Calculated properties

cubic columbium carbide (uniaxial strain ∥ [111]: +2.25%) was studied in GGA-PBEsol, where its lowest optical phonon frequency at Γ (imaginary shown as negative) equals 527.8 cm-1.
Mg5ZnS2Te4 in P3m1 (+1.2% biaxial strain in the (0001) plane) was studied in HSE, where its lowest optical phonon frequency at Γ (imaginary shown as negative) equals 25.50 cm-1.
Within PET-OMat-S (machine-learned potential), VCo$_{3}$Al$_{2}$ in P4/mmm (uniaxial strain ∥ [001]: +1.2%) is found to have a lowest optical phonon frequency at Γ (imaginary shown as negative) of 148.6 cm-1.
Within vdW-DF3-opt2, BiAlF$_{6}$ in R$\bar{3}$ (remark: doubtful: it relaxed to a cell whose proportions differ from the given one's by over 8%) is found to have a lowest optical phonon frequency at Γ (imaginary shown as negative) of 113.8 cm-1.
ScZrNi2 in Amm2 was studied in GGA-PBEsol, where its lowest optical phonon frequency at Γ (imaginary shown as negative) equals 143.8 cm-1.
SbGa$_{2}$Al$_{3}$As$_{6}$ in P3m1 was studied in r²SCAN, where its lowest optical phonon frequency at Γ (imaginary shown as negative) equals -32.34 cm-1.
Within GGA-PBEsol, Cs$_{2}$SrCdBr$_{6}$ in Fm$\bar{3}$m is found to have a lowest optical phonon frequency at Γ (imaginary shown as negative) of -27.60 cm-1, a ⟨ε$_{∞}$⟩ of 3.336, a long-wavelength refractive index n$_{∞}$ averaged over polarisation directions of 1.826 and an optical anisotropy Δn (n$_{e}$ − n$_{o}$) of 0.000.
Within GGA-PBEsol, Rb$_{2}$CuAuC$_{4}$ in Pmmm (at a pressure of 1 GPa) is found to have a lowest optical phonon frequency at Γ (imaginary shown as negative) of 26.34 cm-1.
Within MACE-MPA-0 (machine-learned potential), Zr$_{3}$Sc$_{3}$Ru$_{2}$Au$_{4}$ in I4/mmm is found to have a lowest optical phonon frequency at Γ (imaginary shown as negative) of 43.14 cm-1.
Within r²SCAN, MgY3N in Pmmm is found to have a lowest optical phonon frequency at Γ (imaginary shown as negative) of 99.12 cm-1.
Within r²SCAN, HfAsP in P4/nmm is found to have a lowest optical phonon frequency at Γ (imaginary shown as negative) of 59.32 cm-1.
Ca$_{2}$PdZn$_{2}$ in Immm was studied in GGA-PBEsol, where its lowest optical phonon frequency at Γ (imaginary shown as negative) equals 73.44 cm-1, its e-ph coupling constant equals 0.372 and its electron mean free path λ (300 K) equals 7.584 nm.
CsRbK2ZnSb2 in R3m was studied in GGA-PBEsol, where its lowest optical phonon frequency at Γ (imaginary shown as negative) equals 20.85 cm-1.
double perovskite Sr2AlTaO6 in Fm-3m was studied in r²SCAN, where its lowest optical phonon frequency at Γ (imaginary shown as negative) equals 57.25 cm-1.
Within HSE06+D3(BJ), 2H-niobium(IV) sulfide (+2.4% isotropic strain within the (0001) plane) is found to have a lowest optical phonon frequency at Γ (imaginary shown as negative) of 44.59 cm-1.
Within r²SCAN, ordered Si$_{0.5}$Ge$_{0.125}$Sn$_{0.375}$ in Amm2 is found to have a lowest optical phonon frequency at Γ (imaginary shown as negative) of 56.70 cm-1.
Within PET-OMAD-S (machine-learned potential), TiIr2Al in Fm-3m is found to have a lowest optical phonon frequency at Γ (imaginary shown as negative) of 131.6 cm-1.
Within MACE-MPA-0 (machine-learned potential), AgMgRhH6 in F-43m is found to have a lowest optical phonon frequency at Γ (imaginary shown as negative) of -421.1 cm-1.
Lu$_{6}$TeO$_{12}$ in R$\bar{3}$ was studied in r²SCAN, where its lowest optical phonon frequency at Γ (imaginary shown as negative) equals 86.37 cm-1.
Within GGA-PBEsol, CuAgB2S2Se2 in C2 (+0.8% biaxial strain in the (010) plane) is found to have a lowest optical phonon frequency at Γ (imaginary shown as negative) of 35.32 cm-1, a ⟨ε$_{∞}$⟩ of 9.237 and a long-wavelength refractive index n$_{∞}$ averaged over polarisation directions of 3.039.
Within r²SCAN, ScYO2 in R-3m is found to have a lowest optical phonon frequency at Γ (imaginary shown as negative) of 97.59 cm-1.
Within LDA+U, Mg3Nd in Fm-3m is found to have a lowest optical phonon frequency at Γ (imaginary shown as negative) of 157.3 cm-1.
Within GGA-PBEsol, BaSrMgMoO$_{6}$ in F$\bar{4}$3m (at a pressure of 15 GPa) is found to have a lowest optical phonon frequency at Γ (imaginary shown as negative) of -72.02 cm-1, a ⟨ε$_{∞}$⟩ of 5.049, a long-wavelength refractive index n$_{∞}$ averaged over polarisation directions of 2.247 and an optical anisotropy Δn (n$_{e}$ − n$_{o}$) of 0.000.
Within GGA-PBEsol, Ba$_{6}$Te$_{2}$S$_{3}$Se in C2 is found to have a lowest optical phonon frequency at Γ (imaginary shown as negative) of 53.73 cm-1, a ⟨ε$_{∞}$⟩ of 5.590 and a long-wavelength refractive index n$_{∞}$ averaged over polarisation directions of 2.364.